[RPBE] interstitial H at the metastable form of the coincidence interface of IrAl(110) with O-terminated α-quartz SiO2(0001), one solute atom per 1.27 nm², matched at 10:6 surface cells, rotated by 0°, SiO2 strained by 1.4% and -0.6% (remark: the same calculation in r2SCAN missed its lab check; an idealized interface, with no sites tried inside the SiO2; the partner has distorted; the clean interface may be only metastable; the fracture surfaces are metastable; the conductor would break within itself first; the bare oxygen-rich face may have a lower form): Rice-Wang change in cleavage work per impurity atom (negative when embrittling), impurity left on the IrAl side of the cleaved interface = -0.14 eV
[LAK on r²SCAN geometries] a-InGaZnO (In:Ga:Zn = 4:1:1), In atom (bonded to 4 O and 1 H; to 5 O without the defect; 1.87 Å from the defect) at an O vacancy holding one H (charge -1; as H on metal; the missing O was bonded to 2 In, 1 Ga and 1 Zn; nearest metals In at 1.7 Å, Ga at 1.8 Å, Zn at 2.3 Å, In at 2.5 Å and Zn at 3.8 Å) (remark: such values missed their lab check, which had only other elements; a learned potential made the glass; metals trap two of the electrons, and in HSE06 such forms are almost never as stable as charge +1): ¹¹⁵In NQCC (C_Q) = 295 MHz
[DFT (PBEsol)] amorphous HfO2 surface with 6.7 OH groups per nm², band of the bend of OH bonded to two Hf (mixed with the Hf-O stretch of OH bonded to two Hf; the 5th highest in wavenumber of 5 such; 5 modes per cell) at the reacting site after the step O-H* + O-HfCl3* → (O)2HfCl2* + HCl (earlier: HfCl4 binds at O-H and loses Cl as HCl), slab model with a cell area of 1.2 nm² (remark: not checked against measurements; one small patch, and a learned potential made the glass; the product may have lower forms): IR intensity per cell with the field normal to the surface = 110 km/mol
[rev-vdW-DF2] Ta(CH3)2(NH)Cl* → Ta(CH3)(NH)Cl* + CH3* on the N-terminated ε-TaN(10-11) surface (remark: this method puts whole depositions too far uphill): ΔE_rxn (species adsorbed separately) = -0.59 eV
[DFT (PBEsol)] H-terminated Si(100)-(2×1) (one H per dimer atom), band of the skeletal bend at N bonded to two C and Mo (mixed with the skeletal bend at Mo bonded to three N and Si; Mo-N stretch of N bonded to two C and Mo; one mode per cell) at the reacting site after the step Si-H* + Mo(NtBu)2(NMe2)2 → Si-Mo(NtBu)2(NMe2)* + HNMe2, slab model with a cell area of 1.2 nm² (remark: the product may have lower forms; less sure, as it couples to atoms that were held): harmonic wavenumber = 315 cm-1
[r2SCAN meta-GGA] amorphous In-Zn mixed oxide with a molar In-to-Zn ratio of 5:1, Zn atom (bonded to 5 O; 3.65 Å from the defect) at interstitial H (charge -1; as H on metal; nearest metals In at 1.9 Å, In at 2.0 Å, Zn at 2.7 Å, In at 2.9 Å and In at 3.5 Å) (remark: not checked against measurements; a learned potential made the glass; usually not the lowest form at this charge; includes a lasting rearrangement of the glass; without the cell's charged background, about 0.2 eV higher per unit of positive charge; with the core hole its sign may differ): initial-state Zn 1s binding energy relative to the average for zinc in the defect-free film = -0.08 eV, Zn 1s binding energy shift without final-state effects, relative to the same atom in the absence of the defect = -0.12 eV
[HSE06 on r²SCAN geometries] a-InGaZnO (In:Ga:Zn = 1:3:2), O atom (bonded to 1 In and 3 Zn at 1.94 to 2.17 Å), quenched sample no. 8, free of defects (remark: such values missed their lab check; a learned potential made the glass): ¹⁷O quadrupole coupling C_Q (eQV_zz/h) = -2.82 MHz
[r²SCAN on HSE06 geometries] aluminium nitride, (Ge_Al + Zr_Al) complex, charge +1, spin 1/2, about Cs symmetry, nucleus: Zr with 5 N at 2.04 to 2.71 Å, part of the defect and with the most spin (remark: hardly checked against measurements for such a metal; this charge is never the stable one; much of the isotropic part may be the PAW potential's error; the isotropic part is numerically unsure by about 3 MHz; the orbital term is left out, and may be large; the isotropic part lacks core polarization; in a test radical the isotropic part was over 25% off the all-electron value): a_iso(⁹¹Zr) = 57.7 MHz